Calculated properties

thermal ALD of ZrAl3 on Al-terminated D023-ZrAl3(110) from ZrF4, then Al(CH3)3, then H2, doses: 10 Pa for 2 s then 100 Pa for 10 s then 100 Pa for 10 s, with 5 s purges by a mean-field microkinetic model on rev-vdW-DF2 (worse than guessing on published processes) (remark: this model missed its lab check; saturation is unsure, as dense layers rebuild the surface; no growth of ZrAl3, with solid ZrC favoured; that may be false, as this functional puts deposition too far uphill; not yet steady; growth may be false, as a reactant would probably just condense) → net Al growth per cycle (200 °C) 0.00 atoms/nm², net Zr growth per cycle (200 °C) 0.00 atoms/nm²